First-principles data

Within PW91, the point defect Sb_Si (site 5 of 5) in Si7C [Amm2] (substituted fraction x = 1/28) (remark: doubtful) is found to have a density of states N(E) averaged over approximately EF ± 0.4 eV of 0.140 states/eV per atom.
Within GGA-PBE, rhombohedral vanadium sesquioxide is found to have a density of states N(E) averaged over approximately EF ± 0.4 eV of 0.483 states/eV per atom, a spin polarization ratio near the Fermi energy of 32.72 % and a largest on-site spin moment of 1.039 μ_B. In experiments on V2O3 (R-3c), the ordered moment is 1.2 μB (for V).
The neutral point defect V_Ta in 2H-tantalum disulfide [P6_3/mmc] (24 atoms per supercell) was studied in GGA-PBE (remark: doubtful), where its density of states N(E) averaged over approximately EF ± 0.4 eV equals 0.587 states/eV per atom.
Within GGA-PBEsol, the neutral point defect N_i in iridium oxide [P4_2/mnm] (24 atoms per supercell) is found to have a density of states N(E) averaged over approximately EF ± 0.4 eV of 0.439 states/eV per atom.
The neutral point defect Pd_S in tetrapalladium sulfide [P-42_1c] (40 atoms per supercell) was studied in GGA-PBE, where its density of states N(E) averaged over approximately EF ± 0.4 eV equals 0.698 states/eV per atom.
TaW2CN2 [Cm] was studied in r²SCAN, where its density of states N(E) averaged over approximately EF ± 0.4 eV equals 0.270 states/eV per atom.
S substituting for N (site 3 of 3) in Ti3Nb2N5 [C2/m] (1 in 15) was studied in r²SCAN, where its density of states N(E) averaged over approximately EF ± 0.4 eV equals 0.426 states/eV per atom.
Within GGA-PBE, the point defect Ge_Si (site 1 of 8) in Ti2NbVSi8 [Pmm2] (doped with 12.5% germanium) is found to have a density of states N(E) averaged over approximately EF ± 0.4 eV of 0.460 states/eV per atom.